Calculated properties

HSE06 predicts that Ti on Hf's site next to a vacancy of O in monoclinic HfO2 in P21/c (charge 0, spin 1, on the O site with 3 Hf at a mean 2.08 Å, about C1 symmetry, nucleus: Hf with 7 O at 2.05 to 2.25 Å, 6.19 Å from the atom with the most spin) (remark: hardly checked against measurements for such a metal; the isotropic part lacks core polarization) has an isotropic ¹⁷⁷Hf hyperfine coupling a of 5.10 MHz and an axial ¹⁷⁷Hf hyperfine coupling b (A∥ = a + 2b) of 0.22 MHz.
r2SCAN on HSE06 geometries predicts that the Si_Hf defect in zircon-type hafnium silicate (charge +2, spin 1, about C1 symmetry, nucleus: Hf with 8 O at 2.05 to 2.56 Å, 4.07 Å from the atom with the most spin) (remark: a lower, rearranged state exists; the isotropic part lacks core polarization) has an isotropic ¹⁷⁷Hf hyperfine coupling a of -7.51 MHz and an axial ¹⁷⁷Hf hyperfine coupling b (A∥ = a + 2b) of 0.23 MHz.
HSE06 predicts that the La_Hf defect in ordered Hf0.5Zr0.5O2 in Pc (polar orthorhombic phase, Hf and Zr in alternate (001) planes, charge 0, spin 1/2, about C1 symmetry, nucleus: Hf with 7 O at 2.02 to 2.23 Å, 2.2 Å from the atom with the most spin) (remark: a lower, rearranged state exists; the defect's images may have set the spin's place; the isotropic part lacks core polarization) has an isotropic ¹⁷⁷Hf hyperfine coupling a of -23.0 MHz and an axial ¹⁷⁷Hf hyperfine coupling b (A∥ = a + 2b) of -0.79 MHz.